{"compound": "ReTaB", "space_group": "Ima2, #46", "method": "DFT-r2SCAN", "lowest Γ-point optical vibrational wavenumber [cm-1]": -135, "highest zone-centre vibrational wavenumber excluding the longitudinal-optical (LO) shift [cm-1]": 588}
{"compound": "CaNaAs", "space_group": "F-43m, #216", "method": "DFT-HSE06", "lowest Γ-point optical vibrational wavenumber [cm-1]": 175, "highest zone-centre vibrational wavenumber excluding the longitudinal-optical (LO) shift [cm-1]": 194}